Cd₄GeSe₆ (space group Cc, No. 9), substitutional Sb on the Se site (site 1 of 6), substitution level 1/24
functional: DFT (PBEsol)
remark: doubtful
M_tot per cell: 0.333 μ_B
max. atomic spin moment ms: 0.072 μ_B

powellite (CaMoO₄), substitutional N on the O site, 6.25% N-doped
functional: r2SCAN meta-GGA
M_tot per cell: 1 μ_B
max. atomic spin moment ms: 0.533 μ_B

Br₄I₂Rb₂Te (space group I4/m, No. 87), neutral Te antisite on the I site, 36-atom supercell
functional: r2SCAN meta-GGA
M_tot per cell: 1 μ_B
max. atomic spin moment ms: 0.546 μ_B

Li₃S₃Sb (space group R3̄, No. 148), substitutional Mg on the Sb site, substitution level 1/4
functional: DFT-LDA
remark: doubtful
M_tot per cell: 0.452 μ_B
max. atomic spin moment ms: 0.056 μ_B

beta-InSe, substitutional Te on the In site, substitution level 1/16
functional: HLE17
M_tot per cell: 1 μ_B
max. atomic spin moment ms: 0.376 μ_B

BiBrSe, neutral Bi vacancy defect in a sheet, 36-atom supercell
functional: DFT (PBEsol)
M_tot per cell: 3 μ_B
max. atomic spin moment ms: 0.348 μ_B

AsLiO₄Rb₂ (space group P2₁, No. 4), substitutional Ba on the Rb site (7-fold site), substitution level 1/8
functional: HLE16
M_tot per cell: 0.999 μ_B
max. atomic spin moment ms: 0.256 μ_B

HIOPb, substitutional P on the O site in a sheet, 16.7% P-doped
functional: DFT (PBEsol)
remark: doubtful
M_tot per cell: 0.500 μ_B
max. atomic spin moment ms: 0.063 μ_B